cubic InP (space group F-43m, no. 216), nearest-neighbor S_P–Be_In pair, charge 0, C3v symmetry, atom: the defect's Be, with 3 P and 1 S as neighbours; r2SCAN; on-site force constant along the stiffest axis (all other atoms fixed) 6.39 eV/Å²; self-force constant along the middle principal axis with the rest of the lattice frozen 6.39 eV/Å²; minimum principal value of the onsite force-constant tensor Φ_ii (all other atoms clamped) 2.52 eV/Å²
4H-SiC (space group P63mc), Mg on Si's site next to Ti on Si's site, 4H polytype, charge -1, C1 symmetry, atom: the defect's Mg, with 4 C as neighbours; r2SCAN; on-site force constant along the stiffest axis (all other atoms fixed) 14.1 eV/Å²; self-force constant along the middle principal axis with the rest of the lattice frozen 12.8 eV/Å²; minimum principal value of the onsite force-constant tensor Φ_ii (all other atoms clamped) 10.4 eV/Å²
polar orthorhombic HfO2 (space group Pca21, no. 29), nearest-neighbor N_O–La_Hf pair, charge +1, at a 3-fold site of O, C1 symmetry, atom: the defect's N, with 1 O, 3 Hf and 1 La as neighbours; r2SCAN; on-site force constant along the stiffest axis (all other atoms fixed) 31.3 eV/Å²; self-force constant along the middle principal axis with the rest of the lattice frozen 19.0 eV/Å²; minimum principal value of the onsite force-constant tensor Φ_ii (all other atoms clamped) 6.26 eV/Å²
alpha-Ge, nearest-neighbor O_i–B_Ge pair, at the measured lattice, charge -1, C1 but nearly Cs symmetry, atom: the defect's B, with 1 O and 3 Ge as neighbours; r2SCAN; on-site force constant along the stiffest axis (all other atoms fixed) 30.5 eV/Å²; self-force constant along the middle principal axis with the rest of the lattice frozen 10.9 eV/Å²; minimum principal value of the onsite force-constant tensor Φ_ii (all other atoms clamped) 8.97 eV/Å²